{"compound": "Ti₃Cu₁₆O", "space_group": "#147", "method": "DFT-r2SCAN", "formation energy [eV per atom]": -0.26}